Computed values

- initially bare W(110), after adsorbing 21.2 F per nm², 0.85 nm² cell: r2SCAN+rVV10 (remark: a rebuilt layer, which a real surface needn't reach; from a provisional projection) mean F-W ICOHP (added F bonded to 2 W) -3.14 eV, mean F-W bond order ICOBI (added F bonded to 2 W) 0.33